Computed values

We ran r²SCAN on a substitutional cadmium impurity at the mercury site (2-fold site) in monoclinic Hg₃PI₃ (Pm, #6) (1 in 12) and found that its a-axis lattice constant is 7.490 Å, its unit cell dimension b is 4.533 Å, its lattice parameter c is 7.547 Å, its mean distance between the dopant and the closest atom is 2.539 Å and its relative change in mean atomic volume is 0.135 %.
We ran r²SCAN on a neutral Fe-on-Ni antisite in MnFe2Ni (P-6m2) (36-atom cell, from the pure elements) and found that its ΔEf is 0.0 eV.
When the (112̄0) face of trigonal lanthanum lutetium oxide (LaLuO₃) (P3m1, #156) (7.5 Å film) is calculated with SCAN, the electron affinity χ is 1.1 eV.
When a (112̄0)-oriented rhombohedral Al₂PSb surface (R3m, #160) (4.1 Å film) is calculated with BEEF-vdW (remark: doubtful: it includes the strain energy of another functional's geometry), the surface energy per unit area is 0.5 J m-2.